Formula, Space group, System, Functional, Remark, Defect pairing energy (negative when pairing is favourable) [eV]
Sr₄Sn₂PO₇, Cm, near configuration, r2SCAN+D3(BJ), -, -4.218
La₈SiSb₅Bi₂, Fmmm, intermediate pair, HSE, doubtful: it includes the strain energy of another functional's geometry, 0.050
Ga₃Al₁₉In₂Sb₂₄, P31m, near configuration, HISS, doubtful: it includes the strain energy of another functional's geometry, 0.073
YIn₇P₈, Fmmm, near configuration, r2SCAN+SOC, doubtful, -0.081
Mg₄Sc₄Sn₄PN₁₁, P1, near configuration, PET-OMAD-S (machine-learned potential), -, 0.098
Ta₃Mo₃S₅NSe₆, -, "atomically thin sheet, near configuration", r2SCAN+SOC, doubtful: it includes the strain energy of another functional's geometry, -0.754
Co₉PdB₄P₂, P1, near configuration, MACE-MPA-0 (machine-learned potential), -, -0.485
Y2Sc2CdIn11, I4mm, middle pair, GGA-PBEsol, doubtful: the reference from which the result counts may be unsound, -0.146
Li₅C₉PO₁₀, Cm, intermediate pair, r2SCAN+D3(BJ), -, -1.391
La₈Sb₂Se₅S, Fmmm, near configuration, DFT-LDA, doubtful: it includes the strain energy of another functional's geometry, -0.011
Pb₆SbSnS₈, P1, near configuration, GGA-PBEsol, doubtful, 0.204
YMg₇C₈N₁₆, C2/m, intermediate pair, DFT-LDA, doubtful: it includes the strain energy of another functional's geometry, -1.558
Pt₁₂HfIn₇, P3m1, distant dopant pair, r²SCAN, doubtful: the reference from which the result counts may be unsound, -0.409
Cs₃Ca₃SeI₈, P1, intermediate pair, HSE, doubtful: the reference from which the result counts may be unsound, -1.171
Ti11PdIr4, Immm, close pair, HSEsol, doubtful: it includes the strain energy of another functional's geometry, 1.005
Ti₉Ge₂Te₁₆, R3m, distant dopant pair, HSE, doubtful: it includes the strain energy of another functional's geometry, 0.187